Computed values

* tetragonal RaAgPoF in P4/nmm, #129, (100) surface, film 4.7 angstroms in thickness: DFT-HSE06 calculated band-gap energy 1.29 eV
* Hf2PbC MAX phase, (11-20) surface, film 5.0 angstroms in thickness: MACE-MPA-0 (machine-learned potential) E_surf 1.78 J m⁻²
* Sc2SbS in R3m: DFT-PBEsol elastic stiffness constant C13 80.02 GPa, elastic stiffness constant C33 156.3 GPa, elastic stiffness constant C44 70.55 GPa, Poisson's ratio from the Hill-averaged bulk and shear moduli 0.318, polycrystalline longitudinal sound velocity 5.138 km s⁻¹, polycrystalline shear wave velocity 2.656 km s⁻¹
* tetragonal Ba2InO3Br in P4/nmm, #129, (100) surface, film 10.6 angstroms in thickness: DFT (LDA) EA 3.57 eV